{"compound": "Ag4In4Te7Se", "space_group": "#1", "method": "r2SCAN", "formation energy from the elements [eV/atom]": -0.36}
{"compound": "(010) SrLa7 surface", "space_group": "#71", "system": "11.4-Å-thick slab", "method": "MS1", "mean density of states in a window of roughly ±0.2 eV centred on EF [states/eV per atom]": 1.427}
{"compound": "YNb2Pd9", "space_group": "I4/mmm", "system": "Zn substituting for Pd (site 1 of 4), 1 in 18", "method": "HISS", "mean density of states in a window of roughly ±0.4 eV centred on EF [states/eV per atom]": 0.305}
{"compound": "Sr2Zn3Ga4Si", "space_group": "#115", "method": "r2SCAN+rVV10", "mean density of states in a window of roughly ±0.4 eV centred on EF [states/eV per atom]": 0.300}
{"compound": "KNaPdS2", "space_group": "Cmc21", "system": "(010) surface, 11.0 Å film", "method": "PBEsol", "surface formation energy [J/m^2]": 0.53}
{"compound": "CdB2GeO6", "space_group": "R-3", "system": "Zn substituting for Cd, 1 in 4", "method": "LDA", "calculated largest spacing between adjacent energy levels near the Fermi level [eV]": 3.561, "calculated occupied-unoccupied gap [eV]": 3.561}
{"compound": "Ti5Ga2Sn", "space_group": "#69", "method": "PBEsol", "cell parameter a [angstrom]": 9.648, "length of lattice vector b [angstrom]": 9.659, "c lattice constant [angstrom]": 11.51}
{"compound": "PtNi2Cu3", "space_group": "P3m1", "method": "r2SCAN", "remark": "doubtful", "elastic modulus C44 [GPa]": 64.28, "Poisson's ratio (Voigt–Reuss–Hill average)": 0.313, "longitudinal wave speed cL in a polycrystal [km/s]": 5.047, "aggregate shear-wave velocity VS [km/s]": 2.632, "Debye temperature ΘD from the average sound velocity [K]": 382.4}
{"compound": "(11-20) LaAgSeTe surface", "space_group": "#166", "system": "11.8-Å-thick slab", "method": "mBEEF", "remark": "doubtful: it includes the strain energy of another functional's geometry", "surface formation energy [J/m^2]": 0.37}
{"compound": "Ba2AuP", "space_group": "#225", "method": "PBEsol", "lowest ω_opt(Γ) (< 0 if imaginary) [cm^-1]": 63.63}
{"compound": "MoCu3Se4", "space_group": "P-43m", "system": "P substituting for Se, 1 in 16", "method": "LDA", "mean density of states in a window of roughly ±0.4 eV centred on EF [states/eV per atom]": 0.664}
{"compound": "2H-barium nickelate", "system": "nickel-site selenium (SeNi), site fraction 1/6", "method": "LDA", "remark": "doubtful: it includes the strain energy of another functional's geometry", "substitution energy E_sub [eV]": 1.01}
{"compound": "Ti2Co3Al", "space_group": "#123", "system": "neutral aluminum on the titanium site (AlTi), 24-atom host supercell", "method": "PBEsol+DMFT", "largest paramagnetic-state d-shell local moment at long times [μB]": 0.469, "maximum instantaneous local moment of a d shell [μB]": 1.600}
{"compound": "RhPdNiAl", "space_group": "F-43m", "system": "(110) surface, 8.4 Å film", "method": "HSE12s", "remark": "doubtful: it includes the strain energy of another functional's geometry", "surface formation energy [J/m^2]": 0.60}
{"compound": "LiLa2TaO6", "space_group": "#148", "method": "PBEsol", "remark": "without LO-TO splitting", "top zone-centre optical mode [cm^-1]": 748}
{"compound": "CoPd2", "space_group": "Immm", "system": "(001) surface, 8.1 Å film", "method": "BEEF-vdW", "work function [eV]": 4.81}
{"compound": "elpasolite-type K2LiFeF6", "space_group": "#225", "system": "fluorine-site bromine (BrF), site fraction 1/24", "method": "PBEsol+DMFT", "largest paramagnetic-state d-shell local moment at long times [μB]": 4.812, "maximum instantaneous local moment of a d shell [μB]": 4.830}
{"compound": "Ni3Ag5Au4In4", "space_group": "#215", "method": "v2-sregTM", "calculated band gap Eg [eV]": 0.00}
{"compound": "Sr5SnS6", "space_group": "#12", "method": "r2SCAN", "remark": "doubtful", "harmonic mean of the directional hole effective masses [m_0]": 1.941}
{"compound": "Mn3O4", "space_group": "I41/a", "method": "LDA+U", "maximum spin magnetic moment on a single atom [μB]": 4.502, "lab value": "Mn3O4 (hausmannite, I41/amd): ordered moment 3.05 μB (for Mn, 29 K, octahedral B site)"}
{"compound": "AgAlO2", "space_group": "P63/mmc", "method": "AM05", "calculated largest spacing between adjacent energy levels near the Fermi level [eV]": 1.505, "calculated occupied-unoccupied gap [eV]": 1.505, "lab value": "AgAlO2 (β, cristobalite type): band gap 2.83 eV"}
{"compound": "Zr3CN", "space_group": "#160", "system": "neutral zirconium vacancy defect (VZr) (next to 3 C and 3 N), 35-atom host supercell", "method": "r2SCAN", "remark": "doubtful: the average over energy may be far from the value at the Fermi level itself, and can even change the other way", "mean density of states in a window of roughly ±0.4 eV centred on EF [states/eV per atom]": 0.531}
{"compound": "(11-20) Pb2SnSeTe2 surface", "space_group": "#156", "system": "11.1-Å-thick slab", "method": "MS0", "electron affinity (EA) [eV]": 3.95}
{"compound": "(100) cobalt monosilicide surface", "space_group": "#62", "system": "5.3-Å-thick slab", "method": "PBEsol+DMFT", "largest paramagnetic-state d-shell local moment at long times [μB]": 0.649, "maximum instantaneous local moment of a d shell [μB]": 1.467, "quasiparticle mass renormalization": 2.372}
{"compound": "PdAgF4", "space_group": "#14", "method": "PBEsol", "remark": "doubtful: a missing or small moment may come from starting with too little spin, or none", "calculated band gap Eg [eV]": 0.00}
{"compound": "Pd6ZnBi", "space_group": "#123", "system": "bismuth-site lead (PbBi), site fraction 1/4", "method": "r2SCAN+SOC", "mean density of states in a window of roughly ±0.4 eV centred on EF [states/eV per atom]": 0.692}
{"compound": "(11-20) TlO3Cl surface", "space_group": "#160", "system": "11.9-Å-thick slab", "method": "HSE06", "calculated smallest valence-to-conduction band gap at the same k-point [eV]": 5.692}
{"compound": "(001) TaNb6Mo2 surface", "space_group": "#12", "system": "9.2-Å-thick slab", "method": "HSE06", "calculated band gap Eg [eV]": 0.00}
{"compound": "Ti3Nb2Al2C3", "space_group": "#166", "system": "neutral interstitial nitrogen atom (N_i), 40-atom host supercell", "method": "HISS", "mean density of states in a window of roughly ±0.4 eV centred on EF [states/eV per atom]": 0.277}
{"compound": "(11-20) Ta4GaAlC2 surface", "space_group": "#187", "system": "6.2-Å-thick slab", "method": "PBEsol", "surface formation energy [J/m^2]": 2.99}
{"compound": "ZrSnPtS6", "space_group": "#8", "system": "free-standing 2D crystal, layer count 1", "method": "HSE06", "electron affinity (EA) [eV]": 4.88}
{"compound": "BeZnS2", "system": "film with its surfaces parallel to the (010) planes, approx. thickness: 7 Å, orientation: {110} (parent cubic basis), substitution: Te for outermost S", "method": "PBEsol", "avg. NN distance rNN [angstrom]": 2.160, "thickness excluding van der Waals radii [angstrom]": 6.905, "shortest interatomic distance between a substituted site and the remainder of the film [angstrom]": 2.312}